DFT results

Formula & Symmetry & Case & Functional & Remark & Result \\
\hline
MnZrS$_3$ & P2$_1$/m & - & GGA-PBEsol & - & lattice parameter along the a axis 6.981 angstrom; lattice parameter b 3.534 angstrom; c-axis length 7.247 angstrom; ρ 4.516 g/cm3; average distance from each atom to its closest neighbor 2.472 angstrom; conventional unit-cell parameter β 94.46 degrees \\
VHfTaC$_3$ (110) surface & I4mm & slab thickness = 8.8 Å & r²SCAN & - & electronic DOS in a window of about ±0.2 eV centered on the Fermi energy 0.394 states/eV per atom \\
RuCo3Cu & R3m & (11-20) surface, 3.8 Å film & r²SCAN & - & electronic DOS in a window of about ±0.2 eV centered on the Fermi energy 0.832 states/eV per atom; spin polarization around the Fermi energy -45.31 %; largest local magnetic moment (spin contribution) 2.008 μB \\
V4Nb2MoWTe16 & Amm2 & - & rVV10 & - & calculated bandgap energy 0.0 eV \\
Co2NiCuAl4 & P4mm & Mn substituting for Co (site 2 of 2), 1 in 8 & GGA-PBEsol & - & lattice parameter along the a axis 2.851 angstrom; c-axis length 11.62 angstrom; average bond length at the dopant site (8 nearest neighbors) 2.438 angstrom; lattice volume change on a per-atom basis 0.405 % \\
SrPd$_2$InSn & P4/nmm & - & SevenNet-l3i5 (machine-learned potential) & - & lowest optical-branch frequency at the BZ center (negative for an imaginary mode) 17.51 cm^-1 \\
CoNi$_4$Cu$_3$ (11$\bar{2}$0) surface & P3m1 & slab thickness = 3.7 Å & HSE & doubtful: it includes the strain energy of another functional's geometry & E$_{surf}$ 1.6 J/m^2 \\
CdGeTeO6 & P312 & - & MACE-MPA-0 (machine-learned potential) & - & Hill-averaged shear modulus G$_H$ 50.82 GPa; VRH Young's modulus 133.0 GPa; elastic tensor component C$_{11}$ 250.0 GPa; elastic tensor component C$_{12}$ 120.2 GPa; elastic tensor component C$_{13}$ 59.23 GPa; elastic tensor component C$_{33}$ 138.1 GPa \\